Hf2Ti4SiGeO16 (I222)
functional: HSE06
remark: doubtful: it includes the strain energy of another functional's geometry
mixing energy relative to HfTi2GeO8 and HfTi2SiO8 in the C222 structure: -0.294 meV atom⁻¹